DFT results

crystal  space group  theory  theoretical electronic band gap [eV]
chloromenite (Cu9O2(SeO3)4Cl6)  -  DFT-HSE06  2.8
CuAuS4  P2_1/m, monoclinic  DFT-r2SCAN  0.6
C20H18F4N2NiO6  P-1, triclinic  DFT-HSE06  4.6
BaS3O9  P2_1, monoclinic  DFT-HSE06  4.8
Sr3Rh2Ge7  Cmmm, orthorhombic  DFT-r2SCAN  0.0
LaMgCuGa  F-43m, cubic  DFT-r2SCAN  0.0
Ba4CaNb3O12  Im-3m, cubic  DFT-r2SCAN  0.0
Cs3RbTl2F6  C2/m  DFT-HSE06  5.1
Mn2Pd6Ag  C2/m, monoclinic  DFT-r2SCAN  0.0
Ba3SrZn2W2O12  R3m  DFT-HSE06  4.5
Ag2SbF8  C2/m, monoclinic  DFT-HSE06  0.0
Li3RuO4  P2/c, monoclinic  DFT-HSE06  2.8